{"compound": "free film of layered hexagonal (P63/mmc) AlN", "system": "bare, from bulk and surface energies alone", "method": "r²SCAN on r²SCAN+rVV10 geometries", "remark": "the same calculation in r2SCAN+rVV10 missed its lab check; rough under about 2 nm", "thickness below which it is more stable than the wurtzite (P63mc) phase (at that phase's density) [nm]": 1.7}